First-principles data

Within TM, neutral antisite molybdenum on the vanadium sublattice (Mo_V) (site 1 of 2) in orthorhombic V2ReMoS8 (#25) (vs. pure elements, 24 atoms/cell) (remark: doubtful: it includes the strain energy of another functional's geometry) is found to have a formation energy E_f of -0.1 eV.
A neutral Ga vacancy (site 2 of 3) in Ca4MgGa3 (P4/mmm) (32-atom cell, from the pure elements) was studied in DFT-PBEsol, where its formation energy E_f equals 1.6 eV.